Simulation summary

- Al3 Os2 (I4/mmm): r²SCAN+SOC (remark: not checked against measurements) Fermi surface area (both spin channels included) 18.8 Å⁻², average Fermi velocity 5.01 ×10⁵ m/s, Fermi-level DOS per atom 0.346 states/(eV atom)
- gaseous Ag(N2)⁻, singlet, anion of: (dinitrogen)silver: ωB97X-D3(BJ) harmonic frequency 1 of 3 (lowest to highest) 23 1/cm, harmonic frequency 2 of 3 (lowest to highest) 62 1/cm, harmonic frequency 3 of 3 (lowest to highest) 2495 1/cm
- K + Ir system (two neutral atoms in free space), lowest electronic state found, head-on collision, by centre-of-mass energy: scalar-relativistic MP2 (remark: not checked against measurements) r_min at 300 eV 0.844 angstrom, r_min at 1000 eV 0.616 angstrom, r_min at 3000 eV 0.4362 angstrom
- shorted capacitor of wurtzite Al0.67Sc0.33N (0001) on Pt(111) and under Ti-ended TiN(111), 8 cation planes thick, ordered alloy with zigzag chains of the rarer cation, fcc Pt and rock-salt TiN strained to fit the film, abrupt single-domain model: spin-polarized r²SCAN+rVV10 on geometries relaxed without spin (remark: not checked against measurements; the top electrode is strained by up to 5.6%) energy asymmetry between the polar states, E(Pup) − E(P_down) 2.90 J m⁻²
- a-InGaZnO4 obtained at a quenching rate of 3 K ps⁻¹, O atom (bonded to 2 Ga and 1 Zn; 3.94 Å from the defect) at an O vacancy holding two H (charge 0; as two H on metals; the missing O was bonded to 2 In and 1 Zn; nearest metals In at 2.0 Å, In at 2.1 Å, Zn at 2.2 Å, Ga at 2.9 Å and Zn at 3.3 Å): DFT-r2SCAN (remark: not checked against measurements; a learned potential made the glass; with the core hole its sign may differ) initial-state oxygen 1s core-electron binding energy minus its mean value in the film without defects -0.30 eV, initial-state O 1s core-level shift (CLS) from the same atom's binding energy in the pristine structure 0.04 eV
- protonolysis reaction TiF4 + (CH3)3CNH2 → Ti((CH3)3CNH)F3 + HF in the gas phase: ωB97M-V//ωB97X-D3(BJ) (remark: this method missed its lab check on transition metals' reaction enthalpies) ΔH of reaction at 298 K 75.4 kJ mol⁻¹, ΔrG(100 °C, 1 bar) 80.4 kJ mol⁻¹, ΔrG(200 °C, 1 bar) 82.3 kJ mol⁻¹, ΔrG(300 °C, 1 bar) 84.0 kJ mol⁻¹, ΔrG(400 °C, 1 bar) 85.7 kJ mol⁻¹
- Si52N56H16 supercell representing Si-rich amorphous SiN:H with 13 at% H, reaction Si-H + HF → Si-F + H2 of one molecule with one Si-H bond, at one 1.48 Å bond picked as typical, with the attacked Si bonded to 1 H, 2 N and 1 Si, and the leaving H to 1 Si: r²SCAN on r²SCAN+rVV10 geometries (remark: barely checked against measurements; the glass is a bond-switching model; probably about 0.2 eV too low, to judge by coupled cluster on molecules) transition-state energy relative to the gas-phase molecule and pristine glass 1.44 eV, barrier height from the molecule's lowest-energy configuration adjacent to the bond 2.06 eV
- pseudomorphic Mo overlayer on Ta(100): DFT-PBEsol (remark: the same calculation in r2SCAN+rVV10 missed its lab check on wetting) wetting energy per atom for monolayer 1 (relative to unstrained bulk metal, negative if wetting is favorable) 0.21 eV, differential formation energy per atom of monolayer 2 (reference: unstrained bulk metal) 0.09 eV, differential formation energy per atom of monolayer 3 (reference: unstrained bulk metal) 0.19 eV, excess surface energy of the monolayer-covered substrate over the bare substrate, bulk-metal reference 0.32 J m⁻², binding energy per atom of the first monolayer relative to free atoms (positive = bound) 6.90 eV, energy per atom to bury the first monolayer beneath the top substrate layer -0.48 eV
- Ti5O9 (P-1): rev-vdW-DF2 (remark: its phonons are doubtful; open d shells are described poorly without a U) maximum phonon frequency without LO-TO splitting 621 1/cm, zero-point energy 0.065 eV/atom, vibrational entropy S_vib(298 K), per mol f.u. 251.3 J/(mol K)
- S1 Zn1 (F-43m), cleavage on the (110) plane, cut between atomic planes 1.91 Å apart, with Zn and S outermost on both sides: DFT-r2SCAN (remark: on a k-mesh that may miss the band edges) calculated band-gap energy at an unrelaxed cleavage opening of 0.15 Å 2.64 eV, calculated band-gap energy at an unrelaxed cleavage opening of 0.3 Å 2.58 eV, calculated band-gap energy at an unrelaxed cleavage opening of 0.45 Å 2.52 eV, calculated band-gap energy at an unrelaxed cleavage opening of 0.51 Å 2.50 eV, calculated band-gap energy at an unrelaxed cleavage opening of 0.6 Å 2.46 eV, calculated band-gap energy at an unrelaxed cleavage opening of 0.8 Å 2.38 eV
- rock-salt Al0.67Sc0.33N with 12.5% of the cations replaced by Ca and 4.17% of the N atoms removed for charge neutrality, stress-free, one quasi-random Al26Sc16Ca6N46 cell: r²SCAN+rVV10 (remark: this method missed its lab check) relative energy (wurtzite phase = 0) 82.1 meV per formula unit
- bare (110) face of tungsten, bis(ethylcyclopentadienyl)ruthenium adsorbed on a full inhibitor layer of 3-hexyne (bound by hexyne → C6H9* + ½ H2; 3.4 per nm²), less one molecule per cell,, 1.48 nm² cell: transition-state theory on r²SCAN+rVV10 (remark: not checked against measurements; with estimated vibrations) kB T² d ln k_des/dT for molecular desorption at 250 °C 0.78 eV, log10 of the prefactor of molecular desorption in s⁻¹ at 250 °C 18.2, log10[k_des,mol (s⁻¹)] at 150 °C 8.9, log10[k_des,mol (s⁻¹)] at 250 °C 10.7, log10[k_des,mol (s⁻¹)] at 350 °C 11.9